Simulation summary

[r²SCAN] tetragonal MnCo4Ga5 (P4/mmm): one-dimensional r.m.s. amplitude of vibration of manganese atoms at 298 K = 0.077 angstrom, one-dimensional r.m.s. amplitude of vibration of cobalt atoms at 298 K = 0.072 angstrom, one-dimensional r.m.s. amplitude of vibration of gallium atoms at 298 K = 0.069 angstrom
[r2SCAN+U] trigonal CoSnTeO6 (P-31c): one-dimensional r.m.s. amplitude of vibration of cobalt atoms at 298 K = 0.077 angstrom, one-dimensional r.m.s. amplitude of vibration of tin atoms at 298 K = 0.065 angstrom, one-dimensional r.m.s. amplitude of vibration of tellurium atoms at 298 K = 0.057 angstrom, one-dimensional r.m.s. amplitude of vibration of oxygen atoms at 298 K = 0.076 angstrom
[r²SCAN] LiAlSe2 (Pna21): one-dimensional r.m.s. amplitude of vibration of lithium atoms at 298 K = 0.152 angstrom, one-dimensional r.m.s. amplitude of vibration of aluminum atoms at 298 K = 0.105 angstrom, one-dimensional r.m.s. amplitude of vibration of selenium atoms at 298 K = 0.112 angstrom
[r2SCAN+rVV10] CsSnS3 (P-1): one-dimensional r.m.s. amplitude of vibration of cesium atoms at 298 K = 0.180 angstrom, one-dimensional r.m.s. amplitude of vibration of tin atoms at 298 K = 0.138 angstrom, one-dimensional r.m.s. amplitude of vibration of sulfur atoms at 298 K = 0.157 angstrom
[r²SCAN] Heusler Rh2MnGe (Fm-3m): one-dimensional r.m.s. amplitude of vibration of rhodium atoms at 298 K = 0.068 angstrom, one-dimensional r.m.s. amplitude of vibration of manganese atoms at 298 K = 0.067 angstrom, one-dimensional r.m.s. amplitude of vibration of germanium atoms at 298 K = 0.071 angstrom
[r2SCAN+rVV10] monoclinic Ba3TlBr (P2_1/m): one-dimensional r.m.s. amplitude of vibration of barium atoms at 298 K = 0.155 angstrom, one-dimensional r.m.s. amplitude of vibration of thallium atoms at 298 K = 0.156 angstrom, one-dimensional r.m.s. amplitude of vibration of bromine atoms at 298 K = 0.153 angstrom
[r2SCAN+rVV10] monoclinic Ba2SiTe2Se2 (P2_1/m): one-dimensional r.m.s. amplitude of vibration of barium atoms at 298 K = 0.125 angstrom, one-dimensional r.m.s. amplitude of vibration of silicon atoms at 298 K = 0.110 angstrom, one-dimensional r.m.s. amplitude of vibration of tellurium atoms at 298 K = 0.131 angstrom, one-dimensional r.m.s. amplitude of vibration of selenium atoms at 298 K = 0.119 angstrom
[r2SCAN+U] tetragonal CrSnIrO6 (P4_2nm): one-dimensional r.m.s. amplitude of vibration of chromium atoms at 298 K = 0.053 angstrom, one-dimensional r.m.s. amplitude of vibration of tin atoms at 298 K = 0.053 angstrom, one-dimensional r.m.s. amplitude of vibration of iridium atoms at 298 K = 0.045 angstrom, one-dimensional r.m.s. amplitude of vibration of oxygen atoms at 298 K = 0.068 angstrom
[r²SCAN] tetragonal Sr2Mn2OSe2F2 (I4/mmm): one-dimensional r.m.s. amplitude of vibration of strontium atoms at 298 K = 0.102 angstrom, one-dimensional r.m.s. amplitude of vibration of manganese atoms at 298 K = 0.115 angstrom, one-dimensional r.m.s. amplitude of vibration of oxygen atoms at 298 K = 0.141 angstrom, one-dimensional r.m.s. amplitude of vibration of selenium atoms at 298 K = 0.097 angstrom, one-dimensional r.m.s. amplitude of vibration of fluorine atoms at 298 K = 0.104 angstrom
[r2SCAN+rVV10] Ag2CdSiSe3S (Cm): one-dimensional r.m.s. amplitude of vibration of silver atoms at 298 K = 0.238 angstrom, one-dimensional r.m.s. amplitude of vibration of cadmium atoms at 298 K = 0.165 angstrom, one-dimensional r.m.s. amplitude of vibration of silicon atoms at 298 K = 0.114 angstrom, one-dimensional r.m.s. amplitude of vibration of selenium atoms at 298 K = 0.157 angstrom, one-dimensional r.m.s. amplitude of vibration of sulfur atoms at 298 K = 0.146 angstrom
[r2SCAN+rVV10] orthorhombic Sc2Te3 (Fddd): one-dimensional r.m.s. amplitude of vibration of scandium atoms at 298 K = 0.105 angstrom, one-dimensional r.m.s. amplitude of vibration of tellurium atoms at 298 K = 0.100 angstrom
[r²SCAN] cubic PdIn6Ga2O8 (Fm-3m): one-dimensional r.m.s. amplitude of vibration of palladium atoms at 298 K = 0.060 angstrom, one-dimensional r.m.s. amplitude of vibration of indium atoms at 298 K = 0.076 angstrom, one-dimensional r.m.s. amplitude of vibration of gallium atoms at 298 K = 0.069 angstrom, one-dimensional r.m.s. amplitude of vibration of oxygen atoms at 298 K = 0.079 angstrom
[r2SCAN+rVV10] rhombohedral FrGeCl3 (R3m): one-dimensional r.m.s. amplitude of vibration of francium atoms at 298 K = 0.186 angstrom, one-dimensional r.m.s. amplitude of vibration of germanium atoms at 298 K = 0.136 angstrom, one-dimensional r.m.s. amplitude of vibration of chlorine atoms at 298 K = 0.190 angstrom
[r²SCAN] half-Heusler TbNiSb (F-43m): one-dimensional r.m.s. amplitude of vibration of terbium atoms at 298 K = 0.071 angstrom, one-dimensional r.m.s. amplitude of vibration of nickel atoms at 298 K = 0.084 angstrom, one-dimensional r.m.s. amplitude of vibration of antimony atoms at 298 K = 0.070 angstrom
[r²SCAN] orthorhombic Y2RhSbO7 (Imma): one-dimensional r.m.s. amplitude of vibration of yttrium atoms at 298 K = 0.069 angstrom, one-dimensional r.m.s. amplitude of vibration of rhodium atoms at 298 K = 0.049 angstrom, one-dimensional r.m.s. amplitude of vibration of antimony atoms at 298 K = 0.049 angstrom, one-dimensional r.m.s. amplitude of vibration of oxygen atoms at 298 K = 0.071 angstrom
[r2SCAN+rVV10] K2GeAs2 (Ibam): one-dimensional r.m.s. amplitude of vibration of potassium atoms at 298 K = 0.164 angstrom, one-dimensional r.m.s. amplitude of vibration of germanium atoms at 298 K = 0.116 angstrom, one-dimensional r.m.s. amplitude of vibration of arsenic atoms at 298 K = 0.134 angstrom